First-principles data

Zn₄Yb₈Ba₅O₂₁ (I4/m) was studied in r²SCAN, where its mean Bader charge (Ba) equals 1.53 e, its mean Bader charge (Yb) equals 2.10 e, its mean Bader charge (Zn) equals 1.24 e and its mean Bader charge (O) equals -1.40 e.
K3NaAg2H6 (P-3m1) was studied in r²SCAN, where its mean Bader charge (K) equals 0.80 e, its mean Bader charge (Na) equals 0.84 e, its mean Bader charge (Ag) equals -0.05 e and its mean Bader charge (H) equals -0.53 e.
Ba5Zn4Ga (P4/mmm) was studied in r²SCAN, where its mean Bader charge (Ba) equals 1.05 e, its mean Bader charge (Zn) equals -1.02 e and its mean Bader charge (Ga) equals -1.19 e.
Within r²SCAN, CuBa₂TeO₆ (I4/mmm) is found to have a mean Bader charge (Ba) of 1.60 e, a mean Bader charge (Cu) of 1.27 e, a mean Bader charge (Te) of 3.35 e and a mean Bader charge (O) of -1.30 e.